DFT results

## MeNH2 adsorbed on bare Co(0001), associative (non-dissociative) adsorption at 1.19 nm⁻²
r2SCAN+rVV10 results
remark: this method missed its lab check
adsorption energy (negative if bound): -1.17 eV

## amorphous HfO2 (6.7 F nm⁻²), etch step HCl(g) → Cl (on 1 Hf) + H (on 1 O) (HCl splitting its H-Cl bond, starting over Hf and O), surface area of 1.19 nm² per cell
HSE06-D3(BJ)//r2SCAN+rVV10 results
remark: not checked against measurements; one patch of a glass that a learned potential made; the surface is metastable, as it has a lower form
adsorption energy before reaction (negative if bound): -0.55 eV
reaction energy (from the separated reactants to the product): -1.14 eV

## amorphous Al2O3 with 7.2 OH per nm², reaction O-H* + Mo(PhEt)2 → O-Mo(PhEt)(PhEt·H)* (Mo(PhEt)2 = bis(ethylbenzene)molybdenum) at a full inhibitor layer of (dimethylamino)trimethylsilane (bound by SiMe3(NMe2) + H* → SiC3H9* + C2H7N; 2.7 per nm²), 1.11 nm² cell, gas at 10 Pa
transition-state theory on optB88-vdW//r2SCAN+rVV10 results
remark: not checked against measurements; a spectator ligand has slipped on or left its metal; one patch of a glass that a learned potential made; the slab has a lower form; with estimated vibrations
log10 of the reverse rate constant in s⁻¹ (250 °C): 4.8

## gaseous TiHF3⁺, doublet, rearranged, cation of: trifluorohydridotitanium
ωB97X-D3(BJ) results
Ti-H distance: 2.903 Å
shortest Ti-F distance: 1.732 Å

## a-InGaZnO (In:Ga:Zn = 2:2:1), Zn atom (bonded to 4 O at 1.82 to 2.24 Å), sample 8, generated by quenching, no defect introduced
DFT (r2SCAN) results
remark: such values missed their lab check; a learned potential made the glass
quadrupole coupling C_Q of ⁶⁷Zn: -44.9 MHz
field-gradient asymmetry η: 0.38

## HF2⁻-induced splitting of the Si–N bond of the water-solvated silicon nitride cluster SiF3-NHSiH3, no further explicit waters, etchant at 1 mol/L, associative path
ωB97M-V/SMD//B3LYP-D4 results
remark: this method missed its lab check; with so few waters the separated reactants lie too high, so the etchant seems too reactive; ωB97M-V's Si-N barriers are far below those from measured etch rates
Gibbs energy barrier at 25 °C (largest rise from the reactants or any minimum reached first): 39.3 kJ/mol
log10 of the Eyring rate per bond in s⁻¹ (25 °C, 1 mol/L of etchant): 5.9

## the reaction Ru(CH2CHCHCH2)(PhEt)* → Ru(CH2CHCHCH2)* + PhEt* on Ru(0001) precovered with 1.3 PhEt per nm², 1.59 nm² cell, PhEt: ethylbenzene
optB88-vdW//rev-vdW-DF2 results
remark: the same calculation in rev-vdW-DF2 missed its lab check on clean surfaces' barriers; an earlier saddle may be higher
activation barrier from the adsorbed reactant: 0.06 eV
energy of the transition state relative to the gas-phase reactant: -2.60 eV

## Ti–N bond cleavage in Ti(OH)3-NHTi(OH)3 (a cluster model of the oxidized titanium nitride surface) by Cl⁻ in aqueous solution, 3 additional explicit waters, etchant concentration 1 mol/L, via initial coordination of the entering group to the metal
ωB97M-V/C-PCM//B3LYP-D4 results
remark: this method missed its lab check; includes the metal's uptake of water; the metal may hold too few waters; forms with a further bridge, which can be much lower, were left out
Gibbs energy of the product complex relative to the separated reactants (25 °C): -67.9 kJ/mol